| crystal | case | method | remark | result |
|---|---|---|---|---|
| a-Ga$_2$O$_3$ | Ga atom (neighbours O at 1.89, 1.90, 1.94, 1.95 and 1.95 Å; nearest metal Ga at 2.89 Å; 4.93 Å from the defect) at an O vacancy (charge +1; the missing O was bonded to 3 Ga; nearest metals Ga at 1.8 Å, Ga at 1.9 Å, Ga at 2.2 Å, Ga at 3.4 Å and Ga at 3.5 Å) | LAK on r²SCAN geometries | not checked against measurements; a learned potential made the glass; the isotropic part lacks core polarization; this form is never the stable one in HSE06 | isotropic ⁶⁹Ga hyperfine coupling 44.2 MHz; principal ⁶⁹Ga hyperfine value (smallest in size) 41.7 MHz; principal ⁶⁹Ga hyperfine value (middle in size) 42.0 MHz; principal ⁶⁹Ga hyperfine value (largest in size) 48.8 MHz |
| amorphous oxide with a metal composition of In:Ga:Zn = 1:3:6 | Ga atom (neighbours O at 1.83, 1.85 and 1.86 Å; nearest metal Zn at 2.88 Å; 1.85 Å from the defect) with the most spin in its sphere at an O vacancy (charge +1; the missing O was bonded to 1 In, 1 Ga and 2 Zn; nearest metals Ga at 1.9 Å, Zn at 2.0 Å, Zn at 2.3 Å, In at 2.8 Å and Ga at 3.5 Å) | DFT-r2SCAN | not checked against measurements; a learned potential made the glass; this method's Ga and In couplings were 30 to 70% too small in two measured radicals; the isotropic part lacks core polarization; this form is never the stable one in HSE06 | isotropic ⁶⁹Ga hyperfine coupling 991 MHz; principal ⁶⁹Ga hyperfine value (smallest in size) 936 MHz; principal ⁶⁹Ga hyperfine value (middle in size) 940 MHz; principal ⁶⁹Ga hyperfine value (largest in size) 1097 MHz |
| amorphous In-Ga-Zn oxide (In:Ga:Zn = 1:1:4) | Ga atom (neighbours O at 1.84, 1.90 and 1.94 Å; nearest metal Zn at 2.76 Å; 1.66 Å from the defect) with the most spin in its sphere at an O vacancy (charge +1; the missing O was bonded to 1 Ga and 3 Zn; nearest metals Ga at 1.7 Å, Zn at 1.7 Å, Zn at 2.2 Å, Zn at 2.6 Å and Zn at 2.9 Å) | LAK on r²SCAN geometries | not checked against measurements; a learned potential made the glass; the isotropic part lacks core polarization; this form is never the stable one in HSE06 | isotropic ⁶⁹Ga hyperfine coupling 2506 MHz; principal ⁶⁹Ga hyperfine value (smallest in size) 2423 MHz; principal ⁶⁹Ga hyperfine value (middle in size) 2424 MHz; principal ⁶⁹Ga hyperfine value (largest in size) 2670 MHz |
| amorphous oxide with a metal composition of In:Ga:Zn = 3:1:2 | Ga atom (neighbours O at 1.84, 1.85, 1.86 and 2.03 Å; nearest metal Ga at 2.82 Å; 1.96 Å from the defect) at an O vacancy holding one H (charge 0; as H on metal; the missing O was bonded to 2 In, 1 Ga and 1 Zn; nearest metals Zn at 1.9 Å, Ga at 2.0 Å, In at 2.1 Å, In at 2.2 Å and Ga at 3.7 Å) | HSE06 on r²SCAN geometries | not checked against measurements; a learned potential made the glass; it may ionize in a larger cell; this method's Ga and In couplings were 30 to 70% too small in two measured radicals; the isotropic part lacks core polarization; this form is never the stable one in HSE06 | isotropic ⁶⁹Ga hyperfine coupling 121 MHz; principal ⁶⁹Ga hyperfine value (smallest in size) 110 MHz; principal ⁶⁹Ga hyperfine value (middle in size) 111 MHz; principal ⁶⁹Ga hyperfine value (largest in size) 142 MHz |
| amorphous Ga-Zn oxide (Ga:Zn = 5:1) | Ga atom (neighbours O at 1.85, 1.92, 1.94, 2.01 and 2.02 Å; nearest metal Ga at 3.01 Å; 4.06 Å from the defect) at an O vacancy (charge +1; the missing O was bonded to 3 Ga; nearest metals Ga at 1.5 Å, Ga at 1.9 Å, Ga at 2.2 Å, Ga at 3.2 Å and Ga at 3.6 Å) | DFT-r2SCAN | not checked against measurements; a learned potential made the glass; this method's Ga and In couplings were 30 to 70% too small in two measured radicals; the isotropic part lacks core polarization; this form is never the stable one in HSE06 | isotropic ⁶⁹Ga hyperfine coupling 30.0 MHz; principal ⁶⁹Ga hyperfine value (smallest in size) 27.5 MHz; principal ⁶⁹Ga hyperfine value (middle in size) 28.0 MHz; principal ⁶⁹Ga hyperfine value (largest in size) 34.5 MHz |
| amorphous Ga-Zn oxide (Ga:Zn = 1:2) | Ga atom (neighbours O at 1.86, 1.88 and 1.94 Å; nearest metal Zn at 3.17 Å; 1.72 Å from the defect) with the most spin in its sphere at an O vacancy (charge +1; the missing O was bonded to 2 Ga and 2 Zn; nearest metals Ga at 1.7 Å, Zn at 2.4 Å, Zn at 2.7 Å, Ga at 2.9 Å and Zn at 3.3 Å) | HSE06 on r²SCAN geometries | not checked against measurements; a learned potential made the glass; it may ionize in a larger cell; this method's Ga and In couplings were 30 to 70% too small in two measured radicals; the isotropic part lacks core polarization; this form is never the stable one in HSE06 | isotropic ⁶⁹Ga hyperfine coupling 3778 MHz; principal ⁶⁹Ga hyperfine value (smallest in size) 3701 MHz; principal ⁶⁹Ga hyperfine value (middle in size) 3702 MHz; principal ⁶⁹Ga hyperfine value (largest in size) 3931 MHz |
| amorphous oxide with a metal composition of In:Ga:Zn = 5:1:6 | Ga atom (neighbours O at 1.78, 1.84, 1.84 and 1.90 Å; nearest metal Zn at 2.82 Å; 3.33 Å from the defect) at interstitial H (charge 0; as H on metal; nearest metals Zn at 1.7 Å, Zn at 1.7 Å, In at 3.0 Å, Ga at 3.3 Å and Zn at 3.7 Å) | DFT-r2SCAN | a learned potential made the glass; the structure isn't a minimum in HSE06; this method's Ga and In couplings were 30 to 70% too small in two measured radicals; the isotropic part lacks core polarization; this form is never the stable one in HSE06 | isotropic ⁶⁹Ga hyperfine coupling -18.5 MHz; principal ⁶⁹Ga hyperfine value (smallest in size) -17.9 MHz; principal ⁶⁹Ga hyperfine value (middle in size) -18.4 MHz; principal ⁶⁹Ga hyperfine value (largest in size) -19.4 MHz |
| amorphous oxide with a metal composition of In:Ga:Zn = 1:4:1 | metal with the most spin at an O vacancy holding one H (charge 0; with one electron trapped on metals) | HSE06 on r²SCAN geometries | not checked against measurements; a learned potential made the glass; this method's Ga and In couplings were 30 to 70% too small in two measured radicals; the isotropic part lacks core polarization; such forms are almost never the stable ones; most sites may ionize in a larger cell | isotropic ⁶⁹Ga hyperfine coupling (mean over 7 sites where that is Ga) 2473 MHz; isotropic ⁶⁹Ga hyperfine coupling (lowest of 7 sites where that is Ga) 1143 MHz; isotropic ⁶⁹Ga hyperfine coupling (highest of 7 sites where that is Ga) 3952 MHz; scatter (1σ) of the isotropic ⁶⁹Ga hyperfine coupling (over 7 sites where that is Ga) 872 MHz; isotropic ⁶⁹Ga hyperfine coupling (mean over the 3 sites where it's bonded to 3 O) 1789 MHz; isotropic ⁶⁹Ga hyperfine coupling (mean over the 3 sites where it's bonded to 4 O) 3107 MHz |
| amorphous InGaZnO$_4$ cooled from the melt at 270 K/ps | Ga atom (neighbours O at 1.80, 1.83 and 1.90 Å; nearest metal In at 2.95 Å; 1.83 Å from the defect) with the most spin in its sphere at an O vacancy (charge +1; the missing O was bonded to 2 In and 1 Ga; nearest metals Ga at 1.8 Å, In at 2.0 Å, In at 2.5 Å, Ga at 3.5 Å and In at 3.5 Å) | LAK on r²SCAN geometries | not checked against measurements; a learned potential made the glass; the isotropic part lacks core polarization; this form is never the stable one in HSE06 | isotropic ⁶⁹Ga hyperfine coupling 2227 MHz; principal ⁶⁹Ga hyperfine value (smallest in size) 2151 MHz; principal ⁶⁹Ga hyperfine value (middle in size) 2153 MHz; principal ⁶⁹Ga hyperfine value (largest in size) 2376 MHz |
| amorphous oxide with a metal composition of In:Ga:Zn = 1:1:2 | Ga atom (neighbours O at 1.87, 1.87 and 1.87 Å; nearest metal Ga at 2.90 Å; 1.61 Å from the defect) with the most spin in its sphere at an O vacancy (charge +1; the missing O was bonded to 2 Ga and 1 Zn; nearest metals Ga at 1.6 Å, Ga at 2.0 Å, Zn at 2.3 Å, Zn at 3.5 Å and Ga at 3.6 Å) | HSE06 on r²SCAN geometries | not checked against measurements; a learned potential made the glass; this method's Ga and In couplings were 30 to 70% too small in two measured radicals; the isotropic part lacks core polarization; this form is never the stable one in HSE06 | isotropic ⁶⁹Ga hyperfine coupling 1829 MHz; principal ⁶⁹Ga hyperfine value (smallest in size) 1755 MHz; principal ⁶⁹Ga hyperfine value (middle in size) 1757 MHz; principal ⁶⁹Ga hyperfine value (largest in size) 1976 MHz |
| amorphous indium gallium oxide with an atomic In:Ga ratio of 1:5 | Ga atom (neighbours O at 1.83, 1.84, 1.85 and 1.86 Å; nearest metal Ga at 3.01 Å; 6.86 Å from the defect) at an O vacancy holding one H (charge 0; as H on metal; the missing O was bonded to 1 In and 2 Ga; nearest metals Ga at 1.8 Å, In at 2.1 Å, Ga at 2.7 Å, Ga at 3.5 Å and Ga at 3.6 Å) | HSE06 on r²SCAN geometries | not checked against measurements; a learned potential made the glass; it may ionize in a larger cell; this method's Ga and In couplings were 30 to 70% too small in two measured radicals; the isotropic part lacks core polarization; this form is never the stable one in HSE06 | isotropic ⁶⁹Ga hyperfine coupling 249 MHz; principal ⁶⁹Ga hyperfine value (smallest in size) 244 MHz; principal ⁶⁹Ga hyperfine value (middle in size) 245 MHz; principal ⁶⁹Ga hyperfine value (largest in size) 257 MHz |
| amorphous gallium zinc oxide with an atomic Ga:Zn ratio of 2:1 | Ga atom (neighbours O at 1.86, 1.88, 1.93 and 1.97 Å; nearest metal Ga at 2.77 Å; 2.04 Å from the defect) at an O vacancy (charge +1; the missing O was bonded to 2 Ga and 2 Zn; nearest metals Ga at 1.8 Å, Ga at 2.0 Å, Zn at 2.5 Å, Zn at 2.5 Å and Zn at 2.8 Å) | HSE06 on r²SCAN geometries | not checked against measurements; a learned potential made the glass; this method's Ga and In couplings were 30 to 70% too small in two measured radicals; the isotropic part lacks core polarization; this form is never the stable one in HSE06 | isotropic ⁶⁹Ga hyperfine coupling 686 MHz; principal ⁶⁹Ga hyperfine value (smallest in size) 657 MHz; principal ⁶⁹Ga hyperfine value (middle in size) 659 MHz; principal ⁶⁹Ga hyperfine value (largest in size) 742 MHz |
| amorphous gallium zinc oxide with an atomic Ga:Zn ratio of 1:5 | Ga atom (neighbours O at 1.79, 1.84 and 1.85 Å; nearest metal Zn at 2.94 Å; 1.78 Å from the defect) with the most spin in its sphere at an O vacancy (charge +1; the missing O was bonded to 1 Ga and 2 Zn; nearest metals Ga at 1.8 Å, Zn at 1.9 Å, Zn at 2.0 Å, Zn at 3.2 Å and Ga at 3.2 Å) | DFT-r2SCAN | not checked against measurements; a learned potential made the glass; this method's Ga and In couplings were 30 to 70% too small in two measured radicals; the isotropic part lacks core polarization; this form is never the stable one in HSE06 | isotropic ⁶⁹Ga hyperfine coupling 525 MHz; principal ⁶⁹Ga hyperfine value (smallest in size) 483 MHz; principal ⁶⁹Ga hyperfine value (middle in size) 484 MHz; principal ⁶⁹Ga hyperfine value (largest in size) 609 MHz |
| amorphous oxide with a metal composition of In:Ga:Zn = 1:3:2 | Ga atom (neighbours O at 1.85, 1.86 and 1.90 Å; H at 1.62 Å; nearest metal Ga at 2.83 Å; 1.62 Å from the defect) at an O vacancy holding one H (charge 0; as H on metal; the missing O was bonded to 2 Ga and 1 Zn; nearest metals Ga at 1.8 Å, Ga at 1.9 Å, Zn at 2.6 Å, Ga at 3.5 Å and Zn at 3.6 Å) | HSE06 on r²SCAN geometries | not checked against measurements; a learned potential made the glass; this method's Ga and In couplings were 30 to 70% too small in two measured radicals; the isotropic part lacks core polarization; this form is never the stable one in HSE06 | isotropic ⁶⁹Ga hyperfine coupling 875 MHz; principal ⁶⁹Ga hyperfine value (smallest in size) 847 MHz; principal ⁶⁹Ga hyperfine value (middle in size) 848 MHz; principal ⁶⁹Ga hyperfine value (largest in size) 930 MHz |
| amorphous In-Ga-Zn oxide (In:Ga:Zn = 3:2:1) | Ga atom (neighbours O at 1.84, 1.84 and 1.86 Å; nearest metal In at 2.87 Å; 1.82 Å from the defect) with the most spin in its sphere at an O vacancy (charge +1; the missing O was bonded to 3 In and 1 Ga; nearest metals Ga at 1.8 Å, In at 2.3 Å, In at 2.6 Å, In at 2.7 Å and In at 3.7 Å) | LAK on r²SCAN geometries | not checked against measurements; a learned potential made the glass; the isotropic part lacks core polarization; this form is never the stable one in HSE06 | isotropic ⁶⁹Ga hyperfine coupling 1891 MHz; principal ⁶⁹Ga hyperfine value (smallest in size) 1826 MHz; principal ⁶⁹Ga hyperfine value (middle in size) 1827 MHz; principal ⁶⁹Ga hyperfine value (largest in size) 2020 MHz |
| amorphous indium gallium oxide with an atomic In:Ga ratio of 1:2 | Ga atom (neighbours O at 1.84, 1.85 and 1.87 Å; nearest metal Ga at 2.75 Å; 1.77 Å from the defect) with the most spin in its sphere at an O vacancy (charge +1; the missing O was bonded to 2 In and 2 Ga; nearest metals Ga at 1.8 Å, In at 2.1 Å, In at 2.2 Å, Ga at 2.5 Å and Ga at 3.8 Å) | DFT-r2SCAN | not checked against measurements; a learned potential made the glass; this method's Ga and In couplings were 30 to 70% too small in two measured radicals; the isotropic part lacks core polarization; this form is never the stable one in HSE06 | isotropic ⁶⁹Ga hyperfine coupling 1495 MHz; principal ⁶⁹Ga hyperfine value (smallest in size) 1430 MHz; principal ⁶⁹Ga hyperfine value (middle in size) 1436 MHz; principal ⁶⁹Ga hyperfine value (largest in size) 1618 MHz |
| amorphous oxide with a metal composition of In:Ga:Zn = 1:2:1 | Ga atom (neighbours O at 1.80, 1.82 and 1.86 Å; nearest metal Ga at 2.83 Å; 1.83 Å from the defect) at an O vacancy (charge +1; the missing O was bonded to 3 Ga; nearest metals Ga at 1.8 Å, Ga at 1.8 Å, Ga at 2.4 Å, Ga at 3.3 Å and Zn at 3.4 Å) | DFT-r2SCAN | not checked against measurements; a learned potential made the glass; this method's Ga and In couplings were 30 to 70% too small in two measured radicals; the isotropic part lacks core polarization; this form is never the stable one in HSE06 | isotropic ⁶⁹Ga hyperfine coupling 488 MHz; principal ⁶⁹Ga hyperfine value (smallest in size) 442 MHz; principal ⁶⁹Ga hyperfine value (middle in size) 446 MHz; principal ⁶⁹Ga hyperfine value (largest in size) 575 MHz |
| amorphous oxide with a metal composition of In:Ga:Zn = 2:3:1 | Ga atom (neighbours O at 1.83, 1.83, 1.84 and 1.86 Å; nearest metal Ga at 2.84 Å; 4.58 Å from the defect) at an O vacancy (charge +1; the missing O was bonded to 1 In and 2 Ga; nearest metals Ga at 1.8 Å, In at 1.9 Å, Ga at 2.8 Å, Ga at 3.2 Å and Ga at 3.6 Å) | DFT-r2SCAN | not checked against measurements; a learned potential made the glass; this method's Ga and In couplings were 30 to 70% too small in two measured radicals; the isotropic part lacks core polarization; this form is never the stable one in HSE06 | isotropic ⁶⁹Ga hyperfine coupling 29.9 MHz; principal ⁶⁹Ga hyperfine value (smallest in size) 28.1 MHz; principal ⁶⁹Ga hyperfine value (middle in size) 28.7 MHz; principal ⁶⁹Ga hyperfine value (largest in size) 32.9 MHz |